Computed values

crystal & space group & theory & result \\
\hline
TiNbRh$_{2}$ & P4/mmm, tetragonal & DFT (r2SCAN) & real part ε$_{1}$ of the complex permittivity for 633 nm light -1.8; absorptive part ε$_{2}$ of the complex permittivity for 633 nm light 30 \\
NbSiP & I4/mmm, tetragonal & DFT (r2SCAN) & calculated band-gap energy 0.00 eV \\
Na$_{2}$Li$_{2}$TiSe$_{4}$ & I$\bar{4}$2m, tetragonal & r²SCAN+rVV10 shifted to the HSE06 gap & refractive index for 589 nm light polarised normal to the c axis 2.20; c-axis refractive index at 589 nm 2.15 \\
CeSb2 & Cmce & r²SCAN+rVV10 & N(E$_{F}$) including spin-orbit coupling 0.58 per eV per atom \\
Ti$_{2}$AlO & P6$_{3}$/mmc, hexagonal & DFT (r2SCAN) & unscreened plasma frequency 2.87 eV; root mean square (RMS) electron velocity on the Fermi surface 2.61 ×10⁵ m/s; ρ$_{0}$ × λ 16.8 ×10⁻¹⁶ Ω m²; lowest plasma frequency ω$_{p}$ 2.19 eV; maximum plasma frequency 3.15 eV; resistivity–mean free path product along the best axis 13.4 ×10⁻¹⁶ Ω m² \\
VCoAs & F$\bar{4}$3m, cubic & DFT (r2SCAN) & interband imaginary permittivity ε″ at 3 eV 22; interband imaginary permittivity ε″ at 5 eV 7.2 \\
Ca3Cu2Al4 & C2/m & DFT (r2SCAN) & K$_{0}$ 53 GPa \\
Mg$_{6}$Ga$_{5}$Ge & Cmmm, orthorhombic & DFT (r2SCAN) & atomic volume 18.5 Å³/atom \\
C8H6Br2O2 & P21/c & r²SCAN+rVV10 shifted to the HSE06 gap & photon energy hν at the 1 per micron onset of direct absorption 4.10 eV; calculated optical absorption onset relative to E$_{g}$ 0.09 eV; photon energy hν at the 10 per micron onset of direct absorption 4.27 eV; direct-transition absorption coefficient α(589 nm) 0.00 per μm; ideal solar cell efficiency η (thickness L = 0.5 μm, direct absorption) 0.0 % \\
Rb3CaF6 & P-1 & DFT (r2SCAN) & conduction-band effective mass 13.00 m₀ \\
Y$_{6}$CTe$_{3}$S$_{2}$ & C2/m, monoclinic & DFT (r2SCAN) & 46 component of the elastic stiffness tensor in Voigt notation 18.6 GPa \\
V2SnC MAX phase & P63/mmc & DFT (r2SCAN) & 11 component of the elastic stiffness tensor in Voigt notation 244 GPa; 12 component of the elastic stiffness tensor in Voigt notation 92.2 GPa; 13 component of the elastic stiffness tensor in Voigt notation 81.3 GPa; 33 component of the elastic stiffness tensor in Voigt notation 243 GPa; 44 component of the elastic stiffness tensor in Voigt notation 87.3 GPa \\
La$_{3}$Mg$_{3}$Ga$_{8}$ & Immm, orthorhombic & DFT (r2SCAN) & unscreened Drude plasma frequency ħω_p 3.06 eV; minimum unscreened plasma energy over polarizations 2.83 eV; lowest-energy plasmon 13.16 eV; localised surface plasmon Q factor (−ε$_{1}$/ε$_{2}$) for 633 nm light 0.03; α$_{s}$ (opaque sample) 38 %; fraction of daylight transmitted by a 10-nm-thick film 16 % \\
Rh$_{2}$SiAs & Pmc2$_{1}$, orthorhombic & DFT (r2SCAN) & L* value 75; a* value -2; b* 1; CIELAB chroma C* 3 \\
YCl$_{3}$·6H$_{2}$O & P2/c, monoclinic & r²SCAN+rVV10 & 46 component of the elastic stiffness tensor in Voigt notation 0.8 GPa \\
Ir$_{5}$Al$_{6}$ & Immm, orthorhombic & DFT (r2SCAN) & atomic volume 14.3 Å³/atom \\
AgSb$_{3}$ & R$\bar{3}$m, rhombohedral & r²SCAN+rVV10 & real part ε$_{1}$ of the complex permittivity for 633 nm light -31; absorptive part ε$_{2}$ of the complex permittivity for 633 nm light 28 \\
Ta$_{4}$ZnSiC$_{2}$ & P$\bar{6}$m2, hexagonal & DFT (r2SCAN) & unscreened plasma frequency 2.69 eV; root mean square (RMS) electron velocity on the Fermi surface 3.45 ×10⁵ m/s; ρ$_{0}$ × λ 26.2 ×10⁻¹⁶ Ω m²; lowest plasma frequency ω$_{p}$ 2.62 eV; maximum plasma frequency 2.84 eV; resistivity–mean free path product along the best axis 24.7 ×10⁻¹⁶ Ω m² \\
RbPaTe3 & P63/mmc & r²SCAN+rVV10 & d$_{NN}$(Pa–Te) 3.01 angstrom; d$_{NN}$(Rb–Te) 3.99 angstrom \\
C14H13IN2PdS & P-1 & r²SCAN+rVV10 & electron density-of-states effective mass 8.7 m₀; N$_{C}$ (300 K) 6.4e+20 cm⁻³; spacing of the two lowest CBs 0.07 eV; hole mass 7.2 m₀; valence band DOS mass 6.7 m₀; effective valence band density of states (300 K) 4.3e+20 cm⁻³ \\
Zr$_{7}$Sn & Fm$\bar{3}$m, cubic & DFT (r2SCAN) & Bader partial charge averaged over Zr sites 0.23 e; Bader partial charge averaged over Sn sites -1.59 e \\
SrCuAs2 & Cmcm & DFT (r2SCAN) & absolute value of eQV_zz/h at the copper nucleus 9.59 MHz; highest pure quadrupole resonance frequency of copper 5.13 MHz \\
CrFe$_{2}$ & I4/mmm, tetragonal & DFT (r2SCAN) & E$_{f}$ 0.18 eV/atom \\
GeH3SCl3 & Cm & hybrid DFT (HSE06) & calculated minimum direct band gap 2.75 eV; calculated fundamental gap including spin–orbit effects 2.66 eV \\